crystal  space group  functional  formation energy [eV atom⁻¹]
TaSi2C2Sn  P3m1  PBE  0.2